First-principles data

Formula & System & Theory & Remark & Result \\
\hline
the reaction CHCHO* → C2H2* + O* on Rh(100) & - & harmonic transition-state theory on RPBE//rev-vdW-DF2 & - & log10 of the forward rate coefficient in s⁻¹ at 200 °C 1.3; log10 of the forward rate coefficient in s⁻¹ at 300 °C 3.3; log10 of the forward rate coefficient in s⁻¹ at 400 °C 4.8; log10 of the reverse rate coefficient in s⁻¹ per surface site at 300 °C, for unit coverages of the reacting species -0.2 \\
(CH$_{3}$)$_{3}$CNH$_{2}$(ads) → (CH$_{3}$)$_{3}$CNH(ads) + H(ads) on acetylacetonate-covered Mo(110) (2.3 ligands/nm²) & 1.75 nm² cell, acac: acetylacetonate & harmonic transition-state theory on RPBE//rev-vdW-DF2 & the layer has a lower arrangement that the search missed; the barrier may be too high, as the path starts above the reactants' lowest state; may be too fast, as any rise to the separated fragments isn't counted; the reactant is unbound in this method, so this means little & log10 of the forward rate coefficient in s⁻¹ at 200 °C -0.3; log10 of the forward rate coefficient in s⁻¹ at 300 °C 2.1; log10 of the forward rate coefficient in s⁻¹ at 400 °C 3.7 \\
reaction Ir(EtCp)(chd)* → Ir(cyclo[C(CHCH3)CHCHCHCH])(chd)* + H* on Ir(211) & chd: 1,3-cyclohexadiene & harmonic transition-state theory on r2SCAN+rVV10//rev-vdW-DF2 & the same calculation in rev-vdW-DF2 missed its lab check on barriers; an adsorbate's ring lies on the surface, and has nearly left its metal; the saddle is mainly another motion than the bond's breaking & log10 of the forward rate coefficient in s⁻¹ at 200 °C 9.9; log10 of the forward rate coefficient in s⁻¹ at 300 °C 10.3; log10 of the forward rate coefficient in s⁻¹ at 400 °C 10.6; log10 of the reverse rate coefficient in s⁻¹ per surface site at 300 °C, for unit coverages of the reacting species -2.1 \\
reaction Ru(tmm)(CO)3* → Ru(tmm)(CO)2* + CO* on Ru(10-15) precovered with 8.9 O per nm² & 1.69 nm² cell, tmm: trimethylenemethane & harmonic transition-state theory on rev-vdW-DF2 & this method missed its lab check on clean surfaces' barriers; the layer rearranges into a higher form than its reference, and a lower one may exist; an adsorbed state may be short-lived; the layer has a lower arrangement that the search missed; the barrier may be far too high, as the path may not begin at the reactant's lowest pose; the search may have missed a lower arrangement of the layer; may be too fast, as any rise to the separated fragments isn't counted & log10 of the forward rate coefficient in s⁻¹ at 200 °C 7.7; log10 of the forward rate coefficient in s⁻¹ at 300 °C 8.6; log10 of the forward rate coefficient in s⁻¹ at 400 °C 9.3 \\